Simulation summary

Task: estimate the DFT (PBEsol) result for a step running parallel to [011] on Al-terminated (100) terraces of ruthenium aluminide (space group Pm-3m) (unreconstructed, one layer high, from the vicinal (5 -1 1) surface with terraces 10.5 Å wide, second lowest-energy edge termination in PBEsol at midway chemical potentials, whose least coordinated atom is Al with 4 neighbours, with 1 more Al atom per period than the crystal and its terraces would have, for the Ru atom with 11 neighbours within 3.09 Å).
Answer: outward displacement from the bulk position normal to the vicinal surface 0.02 Å, average change from bulk in the lengths of bonds to neighboring atoms -1.4 % and centroid of the occupied d-projected DOS with respect to E_F -2.66 eV